Crystal; Space group; Case; Functional; Remark; Result; measured
orthorhombic Nb₄CN₃; Amm2; -; PBEsol; -; calculated bandgap 0.00 eV; -
Pb2STe; R-3m; at 2 GPa; rVV10; -; calculated bandgap 0.50 eV; -
rhombohedral CaPbTe₂; R3̄m; -; LDA; -; min. optical phonon freq. at Γ (imag. as negative) 62.14 cm-1; -
tetragonal In₂AsBi; I4̄2d; -; MS0; -; volume per atom 32.9 Å³/atom; -
tetragonal HfGeSe; P4/nmm; -; PBEsol; -; calculated bandgap 0.00 eV; -
monoclinic MgGa₂Se₂Te₂; C2; under biaxial strain of +2% in the (100) plane; BEEF-vdW; -; volume per atom 30.9 Å³/atom; -
monoclinic TaWGe₂; Pm; -; HSE06; -; ΔHf 0.16 eV/atom; -
CsRb2NbSe3Te; Cm; -; DD-r2SCANH; -; calculated bandgap 3.52 eV; -
tetragonal VRu₂Zn; P4/mmm; -1.5% uniaxial strain parallel to [110]; r2SCAN; -; "unit-cell edge length a 2.968 angstrom; c lattice constant 6.010 angstrom; density ρ 9.989 g/cm^3; average distance from each atom to its closest neighbor 2.552 angstrom; shortest Zn–neighbor distance in the first coordination shell 2.599 angstrom; distance from Zn to its farthest first-shell neighbor 2.627 angstrom"; -
monoclinic Al₄B₂N₄AsP; Cm; -; r2SCAN; -; hole conductivity effective mass (directional harmonic mean) 0.403 m_e; -
rhombohedral Sc₂In₂YN₅; R3m; -; r2SCAN; -; electron band mass 0.58 m_e; -
tetragonal Ta₄Cr₃; I4/mmm; -; LDA; -; near-Fermi-level density of states (DOS, window half-width ≈ 0.2 eV) 1.106 states/eV per atom; -
orthorhombic Nb₂Co₃Rh₃; Fmmm; -; PET-OMat-S (machine-learned potential); -; "transverse wave speed cT in a polycrystalline solid 3.558 km s⁻¹; Debye temperature (elastic) 492.9 K"; -
Ca2AuN; R3m; -; LDA; -; hole conductivity effective mass (directional harmonic mean) 2.567 m_e; -
monoclinic Pd₂Te₂IBr₃; Pm; -; r2SCAN+rVV10; -; ΔHf -0.55 eV/atom; -
rhombohedral InAlO₃; R32; -; PET-MAD-S 1.6+D3(BJ) (machine-learned potential); -; volume per atom 10.4 Å³/atom; -
tetragonal Ti₄PtZn; P4/mmm; -; r2SCAN; -; ρλ along the c-axis 26.77 10⁻¹⁶ Ω m²; -
4H-Ge; -; (112̄0) biaxial strain, ε∥ = +3.6%, ε⊥ = 0; Tersoff (force field); without LO-TO splitting; ω_max(Γ) 310 cm-1; unstrained Ge (diamond type, Fd-3m): highest zone-centre phonon 301 cm⁻¹ (Raman scattering)
rhombohedral SnZrCl₆; R3̄; -; r2SCAN; -; electron band mass 0.70 m_e; -
cubic Li₃Tl; Fm3̄m; at 4.5 GPa; SOGGA; -; calculated bandgap 0.00 eV; -
rhombohedral Hg₂Zn₃S₃Se₂; R3m; -; r2SCAN; -; hole conductivity effective mass (directional harmonic mean) 0.200 m_e; -
tetragonal Zr₂N; I4₁/amd; under biaxial strain of +3% in the (001) plane; r2SCAN; without LO-TO splitting; ω_max(Γ) 534 cm-1; -
trigonal Hf₃TiSe₅Te₃; P3m1; at 4 GPa; rVV10; -; min. optical phonon freq. at Γ (imag. as negative) 21.91 cm-1; -
Cd2MnS3; P63mc; -; PBEsol+U+SOC; not the ground state; "hole conductivity effective mass (directional harmonic mean) 0.382 m_e; largest atomic spin magnetic moment 4.602 Bohr magnetons; highest atom-resolved orbital moment mL in absolute value 0.002 Bohr magnetons"; -
AlGa3Te4; Pm-3m; -; LDA; -; bulk modulus 60 GPa; -
Sc6GaN7; Immm; -; HSE06; -; ΔHf -1.79 eV/atom; -
monoclinic Ga₅As₄Sb; Cm; -; PBEsol; -; volume per atom 23.8 Å³/atom; -
orthorhombic YZn₂Ga; Amm2; -; PBEsol; -; Debye temperature (elastic) 358.4 K; -
Be4Se3O; P-43m; -1% uniaxial strain along [110]; r2SCAN; -; "energy difference ΔE with respect to the unstrained lattice 0.799 meV atom⁻¹; uniaxial stress (+ tensile, − compressive) -1.831 GPa"; -
In2GaAlSb2P2; P1; -; r2SCAN+rVV10; -; calculated bandgap 1.02 eV; -
Pb4CdTe2Se3; Cm; -; PBEsol; doubtful: the cell and its end members may not have kept one structure; mixing enthalpy with respect to I4/m Pb₄CdTe₅ and I4/m Pb₄CdSe₅ 17.43 meV atom⁻¹; -
Tl2AsBi; I-42d; -; PET-OMAD-S (machine-learned potential); without LO-TO splitting; ω_max(Γ) 178 cm-1; -